Simulation summary

Crystal	Symmetry	Functional	Lowest polar transverse optical phonon frequency ω_TO [1/cm]
cobalt tin tantalum oxide CoSnTa2O8	Immm	derived from displacements and Berry phases for the dielectric response (r2SCAN+U)	68
manganese titanium oxide Mn2TiO6	P42/mnm	derived from displacements and Berry phases for the dielectric response (r2SCAN+U)	133
MnSiO3 clinopyroxene	-	derived from displacements and Berry phases for the dielectric response (r2SCAN+U)	128
YTiRuO6	P1	derived from displacements and Berry phases for the dielectric response (r2SCAN)	133
barium strontium nickel oxide Ba6SrNi2O9	I4mm	derived from displacements and Berry phases for the dielectric response (r2SCAN+U)	31
nickel niobium vanadium oxide NiNbVO6	C2/m	derived from displacements and Berry phases for the dielectric response (r2SCAN)	119
copper beryllium fluoride CuBeF4	P21/c	derived from displacements and Berry phases for the dielectric response (r2SCAN+U+rVV10)	105
calcium iron fluoride CaFeF5	C2/c	derived from displacements and Berry phases for the dielectric response (r2SCAN+U)	118
barium strontium nickel oxide Ba3SrNiO5	P4/nmm	derived from displacements and Berry phases for the dielectric response (r2SCAN+U)	31
cobalt titanium niobium oxide CoTiNb2O8	C2	derived from displacements and Berry phases for the dielectric response (r2SCAN+U)	79
Cu(BF4)F	C2/m	derived from displacements and Berry phases for the dielectric response (r2SCAN+U+rVV10)	117
iron titanium tantalum oxide FeTi2TaO8	Cmmm	derived from displacements and Berry phases for the dielectric response (r2SCAN+U)	88
Cu2Ti2GeO8	C2/m	derived from displacements and Berry phases for the dielectric response (r2SCAN+U)	141
La6O6(O2)5	C2/m	derived from displacements and Berry phases for the dielectric response (r2SCAN+rVV10)	45
Na6Cu3Ti2GeO12	P-1	derived from displacements and Berry phases for the dielectric response (r2SCAN+U)	105